## CuHf₃C (space group Cmcm)
BEEF-vdW results
remark: doubtful: it includes the strain energy of another functional's geometry
energy of formation: -0.50 eV per atom

## PdSr₂ (space group Pnma)
DFT-LDA results
remark: doubtful: it includes the strain energy of another functional's geometry
energy of formation: -0.45 eV per atom

## Sr4Pb4Si3Ge (space group Pm)
HSE06 hybrid DFT results
remark: doubtful: it includes the strain energy of another functional's geometry
energy of formation: -0.23 eV per atom

## Cs₂Po₅ (space group C2/m)
DFT (PBEsol) results
energy of formation: -0.47 eV per atom